Within TASK, an O vacancy near the interface of amorphous Al2O3 on amorphous InGaZn4O7 (0.4 Å into the amorphous Al2O3 from interface 2) (remark: one site in one model; a metastable level in HSE06; the defect moves or rebonds away from this site; the same calculation in HSE06 missed its lab check) is found to have an Et − Ev (+1/0), a-InGaZn4O7 of 1.53 eV.